First-principles data

## H-terminated Ge(110) (one H per surface Ge atom), etch step (*Ge)(*GeH)2Ge• + CF4(g) → (*Ge)(*GeH)2GeF + CF3(g) (the dangling bond taking F from CF4), cell area 1.36 nm²
RPBE//r2SCAN+rVV10 results
remark: r2SCAN+rVV10 missed its lab check on barriers; semilocal DFT tends to lower or remove radicals' barriers
activation energy from the adsorbed state: 1.39 eV
transition-state energy minus the sum of the isolated reactant energies: 1.43 eV
reverse barrier from the adsorbed products: 0.67 eV
effective activation energy E_a,eff (largest rise from any state to any subsequent state, desorption included): 1.43 eV

## (0001)-oriented β-Si₃N₄ covered by NH₂ and NH species at respective areal densities of 6.0 and 6.0 per nm², etch step (*N)2(*NH)Si(OH) + HF(g) + H2O(g) → (*N)2SiF(OH)···*NH2 + H2O(g) (HF adding across the Si-N back bond (to *NH), with H2O as the proton's relay), cell area 1.50 nm²
HSE06-D3(BJ)//r2SCAN+rVV10 with a CCSD(T) cluster correction results
remark: r2SCAN+rVV10 missed its lab check on barriers; a proton is already shared or passed in the adsorbed state
forward barrier from the starting geometry of the path: 1.48 eV